underdense amorphous InGaZnO₄ of density 5.53 g/cm³, O atom (bonded to 1 In and 2 Ga; 3.60 Å from the defect) at interstitial H (charge -1; as a hydroxyl; nearest metals Ga at 2.4 Å, Zn at 2.5 Å, Zn at 2.5 Å, Zn at 2.9 Å and Ga at 3.1 Å)
functional: r2SCAN
remark: not checked against measurements; a learned potential made the glass; it may ionize in a larger cell; metals trap two of the electrons, and in HSE06 such forms are almost never as stable as charge +1; includes a lasting rearrangement of the glass; without the cell's charged background, about 0.2 eV higher per unit of positive charge; with the core hole its sign may differ
initial-state O 1s binding-energy shift (relative to its element's mean in the defect-free film): 0.29 eV
initial-state O 1s binding-energy shift (relative to the same atom without the defect): 0.07 eV

a-In–Ga–Zn–O with cation ratio In:Ga:Zn = 2:2:1, O atom (bonded to 1 In and 2 Ga; 3.00 Å from the defect) at interstitial H (charge -1; as H on metal; nearest metals Zn at 1.7 Å, Ga at 1.7 Å, Ga at 3.1 Å, Ga at 3.4 Å and Zn at 3.5 Å)
functional: r2SCAN
remark: not checked against measurements; a learned potential made the glass; usually not the lowest form at this charge; without the cell's charged background, about 0.2 eV higher per unit of positive charge; with the core hole its sign may differ
initial-state O 1s binding-energy shift (relative to its element's mean in the defect-free film): 0.43 eV
initial-state O 1s binding-energy shift (relative to the same atom without the defect): 0.14 eV

amorphous indium zinc oxide with an atomic In:Zn ratio of 1:3, O atom (bonded to 1 In and 3 Zn; 3.69 Å from the defect) at interstitial H (charge +1; as a hydroxyl; nearest metals Zn at 2.5 Å, Zn at 2.5 Å, Zn at 2.6 Å, Zn at 2.6 Å and Zn at 2.6 Å)
functional: r2SCAN
remark: not checked against measurements; a learned potential made the glass; includes a lasting rearrangement of the glass; without the cell's charged background, about 0.2 eV higher per unit of positive charge; with the core hole its sign may differ
initial-state O 1s binding-energy shift (relative to its element's mean in the defect-free film): -0.42 eV
initial-state O 1s binding-energy shift (relative to the same atom without the defect): 0.14 eV

amorphous indium gallium oxide with an atomic In:Ga ratio of 1:5, O atom (bonded to 3 Ga; 3.82 Å from the defect) at interstitial H (charge -1; as a hydroxyl; nearest metals Ga at 2.6 Å, Ga at 2.6 Å, In at 2.8 Å, Ga at 3.1 Å and Ga at 3.1 Å)
functional: r2SCAN
remark: not checked against measurements; a learned potential made the glass; metals trap two of the electrons, and in HSE06 such forms are almost never as stable as charge +1; without the cell's charged background, about 0.2 eV higher per unit of positive charge; with the core hole its sign may differ
initial-state O 1s binding-energy shift (relative to its element's mean in the defect-free film): 0.09 eV
initial-state O 1s binding-energy shift (relative to the same atom without the defect): 0.12 eV

a-In–Ga–Zn–O with cation ratio In:Ga:Zn = 10:1:1, O atom (bonded to 2 In and 1 Ga; 3.81 Å from the defect) at an O vacancy holding one H (charge +1; as H on metal; the missing O was bonded to 3 In; nearest metals In at 1.9 Å, In at 2.2 Å, In at 2.8 Å, In at 3.3 Å and In at 3.6 Å)
functional: r2SCAN
remark: not checked against measurements; a learned potential made the glass; without the cell's charged background, about 0.2 eV higher per unit of positive charge; with the core hole its sign may differ
initial-state O 1s binding-energy shift (relative to its element's mean in the defect-free film): -0.38 eV
initial-state O 1s binding-energy shift (relative to the same atom without the defect): 0.11 eV

a-In–Ga–Zn–O with cation ratio In:Ga:Zn = 2:3:1, O atom (bonded to 2 Ga and 1 Zn; 3.85 Å from the defect) at an O vacancy holding two H (charge 0; as two H on metals; the missing O was bonded to 1 In and 2 Ga; nearest metals Ga at 1.8 Å, In at 2.1 Å, Ga at 2.5 Å, Zn at 3.3 Å and Ga at 3.4 Å)
functional: r2SCAN
remark: not checked against measurements; a learned potential made the glass; with the core hole its sign may differ
initial-state O 1s binding-energy shift (relative to its element's mean in the defect-free film): -0.15 eV
initial-state O 1s binding-energy shift (relative to the same atom without the defect): -0.02 eV

a-In–Ga–Zn–O with cation ratio In:Ga:Zn = 1:1:4, O atom (bonded to 4 Zn; 3.11 Å from the defect) at an O vacancy holding two H (charge 0; as two H on metals; the missing O was bonded to 1 Ga and 2 Zn; nearest metals Zn at 1.8 Å, Zn at 1.9 Å, Ga at 2.4 Å, Zn at 3.3 Å and Ga at 3.3 Å)
functional: r2SCAN
remark: not checked against measurements; a learned potential made the glass; with the core hole its sign may differ
initial-state O 1s binding-energy shift (relative to its element's mean in the defect-free film): 0.10 eV
initial-state O 1s binding-energy shift (relative to the same atom without the defect): 0.09 eV

amorphous In-Ga-Zn oxide (In:Ga:Zn = 2:1:1), O atom (bonded to 3 In and 1 Zn; 3.76 Å from the defect) at interstitial H (charge +1; as a hydroxyl; nearest metals Ga at 2.5 Å, In at 2.6 Å, In at 2.6 Å, Zn at 2.8 Å and In at 2.9 Å)
functional: r2SCAN
remark: not checked against measurements; a learned potential made the glass; without the cell's charged background, about 0.2 eV higher per unit of positive charge; with the core hole its sign may differ
initial-state O 1s binding-energy shift (relative to its element's mean in the defect-free film): 0.19 eV
initial-state O 1s binding-energy shift (relative to the same atom without the defect): 0.00 eV